Calculated properties

C-doped BAs (F-43m, 3.12% of As sites substituted, 1.1×10²¹ cm⁻³), periodic dopants in charge state q = 0, undoped lattice parameters from r2SCAN, w/o SOC | r2SCAN (remark: not checked against measurements) | energy difference between the valence band edge and the Fermi level (E$_v$ − E$_F$) 0.376 eV | distance of the Fermi level below the bottom of the conduction band 1.740 eV
γ-InSe (R3m) doped with As on 3.12% of the Se sites (5.3×10²⁰ cm⁻³), bulk layered, fixed cell of the undoped crystal (r2SCAN+rVV10), periodic neutral dopants, lower-half site (along z) with 3 In nearest neighbors, 3m site, SOC excluded | HSE06 on r2SCAN+rVV10 geometries (remark: not checked against measurements; another form is close in energy, and other methods may prefer it) | energy difference between the valence band edge and the Fermi level (E$_v$ − E$_F$) 0.282 eV | distance of the Fermi level below the bottom of the conduction band 1.252 eV
magnesium-doped AlAs (F-43m) with a dopant concentration of 3.4×10²⁰ atoms/cm³ (1.56% of the aluminum replaced), periodic dopants in charge state q = 0, undoped lattice parameters from r2SCAN, w/o SOC | LAK on r2SCAN geometries (remark: not checked against measurements) | rigid-band Fermi energy measured downward from the valence band edge of the dopant-free host at matched hole density 0.092 eV | N(E$_F$) of the undoped host with rigid bands at the same hole concentration 5.5e+21 per eV per cm³
cadmium-doped GaSb (F-43m) with a dopant concentration of 5.5×10²⁰ atoms/cm³ (3.12% of the gallium replaced), neutral dopant repeated periodically, cell clamped at the dopant-free r2SCAN+rVV10 lattice, SO coupling ignored | LAK on r2SCAN geometries (remark: not checked against measurements) | rigid-band Fermi energy measured downward from the valence band edge of the dopant-free host at matched hole density 0.255 eV | N(E$_F$) of the undoped host with rigid bands at the same hole concentration 3.4e+21 per eV per cm³
Si-doped GaP (F-43m, 6.25% of P sites substituted, 1.5×10²¹ cm⁻³), periodic dopants in charge state q = 0, undoped lattice parameters from r2SCAN, w/o SOC | HSE06 on r2SCAN geometries (remark: not checked against measurements) | rigid-band Fermi energy measured downward from the valence band edge of the dopant-free host at matched hole density 0.341 eV | N(E$_F$) of the undoped host with rigid bands at the same hole concentration 7.1e+21 per eV per cm³
Ge-doped AlAs (F-43m, 6.25% of As sites substituted, 1.4×10²¹ cm⁻³), periodic dopants in charge state q = 0, undoped lattice parameters from r2SCAN, w/o SOC | HSE06 on r2SCAN geometries (remark: not checked against measurements) | rigid-band Fermi energy measured downward from the valence band edge of the dopant-free host at matched hole density 0.238 eV | N(E$_F$) of the undoped host with rigid bands at the same hole concentration 8.6e+21 per eV per cm³
GaP (F-43m) with Si on 3.12% of the P sites (7.7×10²⁰ cm⁻³), periodic array of neutral dopants, at the undoped r2SCAN lattice, no spin-orbit coupling | LAK on r2SCAN geometries (remark: not checked against measurements) | energy difference between the valence band edge and the Fermi level (E$_v$ − E$_F$) 0.183 eV | distance of the Fermi level below the bottom of the conduction band 2.296 eV